## NH3* → NH2* + H* on Ir(111) precovered with 2.9 PF3/nm², slab cell with a surface area of 1.03 nm²
RPBE//rev-vdW-DF2 results
remark: any barrier to entering the layer is left out
energy of the transition state relative to the gas-phase reactant: 0.69 eV

## the reaction Ru(CH2CHCH2)2(cod)* → Ru(CH2CHCH2)(CH2CHCH)(cod)* + H* on Ru(0001) precovered with 1.9 CH2CHCH2 per nm², 1.59 nm² cell, cod: 1,5-cyclooctadiene
RPBE//rev-vdW-DF2 results
remark: any barrier to entering the layer is left out
energy of the transition state relative to the gas-phase reactant: 1.15 eV

## reaction IrF6* → IrF5* + F* on Si-terminated IrSi(011) (axes b < a < c) precovered with 7.6 CH3 per nm², slab cell with a surface area of 1.57 nm²
optB88-vdW//rev-vdW-DF2 results
remark: the same calculation in rev-vdW-DF2 missed its lab check on clean surfaces' barriers; the layer rearranges into a higher form than its reference, and a lower one may exist; any barrier to entering the layer is left out
energy of the transition state relative to the gas-phase reactant: -2.93 eV

## dissociation of adsorbed H2O into adsorbed OH and H on the Rh(211) surface precovered with 1.7 MeCp ligands per nm², slab cell with a surface area of 1.78 nm²
rev-vdW-DF2 results
remark: this method missed its lab check on clean surfaces' barriers; the layer has a lower arrangement that the search missed; counts from the reactant's rearranged layer; any barrier to entering the layer is left out
energy of the transition state relative to the gas-phase reactant: 0.08 eV

## HF(ad) → F(ad) + H(ad) on the Si-terminated C54-phase TiSi2(111) slab pre-dosed with 15.4 F per nm², slab cell with a surface area of 1.36 nm²
rev-vdW-DF2 results
remark: this method missed its lab check on clean surfaces' barriers; the layer has a lower arrangement that the search missed; the surface itself rearranges; counts from the reactant's rearranged layer; may include a further rebuilding of the surface
energy of the transition state relative to the gas-phase reactant: 0.27 eV
energy of the transition state less that on the clean surface, both relative to the gas: 0.20 eV

## H2O2* dissociation to 2 OH* on the Mo(110) surface covered with 4.5 N(CH3)2 per nm², slab cell with a surface area of 1.12 nm²
rev-vdW-DF2 results
remark: this method missed its lab check on clean surfaces' barriers; the layer rearranges into a higher form than its reference, and a lower one may exist; any barrier to entering the layer is left out; only an estimate, as no saddle converged; the top lies below the separated reactants or products
energy of the transition state relative to the gas-phase reactant: -0.39 eV

## reaction Ru(tmm)(CO)3* → Ru(CH2C(CH)CH2)(CO)3* + H* on Al/Ru-terminated RuAl(110), tmm: trimethylenemethane
optB88-vdW//rev-vdW-DF2 results
remark: the same calculation in rev-vdW-DF2 missed its lab check
energy of the transition state relative to the gas-phase reactant: -2.50 eV

## the reaction Al(CH3)F2* → AlF2* + CH3* on Pt(111)
r2SCAN+rVV10//rev-vdW-DF2 results
remark: the same calculation in rev-vdW-DF2 missed its lab check
energy of the transition state relative to the gas-phase reactant: -2.10 eV

## SiI3OCH3* dissociation into SiI2OCH3* and I* on Si-terminated NbSi2(10-12) with 11.7 preadsorbed O atoms per nm², slab cell with a surface area of 1.53 nm²
rev-vdW-DF2 results
remark: this method missed its lab check on clean surfaces' barriers; the layer has a lower arrangement that the search missed; the surface itself rearranges; the layer rearranges into a higher form than its reference, and a lower one may exist; may include a further rebuilding of the surface; any barrier to entering the layer is left out
energy of the transition state relative to the gas-phase reactant: -0.13 eV

## reaction Ni(tmeda)Cl2* → Ni(CH3N(CH2)CH2CH2N(CH3)CH3)Cl2* + H* on Ni/Si-terminated NiSi(111) precovered with 7.8 Ni per nm², 1.54 nm² cell, tmeda: tetramethylethylenediamine
r2SCAN+rVV10//rev-vdW-DF2 results
remark: the same calculation in rev-vdW-DF2 missed its lab check on clean surfaces' barriers; may be bound too weakly, as this method favours another spin
energy of the transition state relative to the gas-phase reactant: -1.69 eV

## the reaction Ni(EtCp)2* → Ni(EtCp)* + (EtCp)* on Al/Ni-terminated NiAl(110) precovered with 11.0 H per nm², 1.64 nm² cell
optB88-vdW//rev-vdW-DF2 results
remark: the same calculation in rev-vdW-DF2 missed its lab check on clean surfaces' barriers; any barrier to entering the layer is left out
energy of the transition state relative to the gas-phase reactant: -0.46 eV

## the reaction AlCpI2* → AlI2* + (Cp)* on Al/Rh-terminated RhAl(110)
r2SCAN+rVV10//rev-vdW-DF2 results
remark: the same calculation in rev-vdW-DF2 missed its lab check; the barrier may be far too high, as the path may not begin at the reactant's lowest pose; only an estimate, as no saddle converged
energy of the transition state relative to the gas-phase reactant: -3.16 eV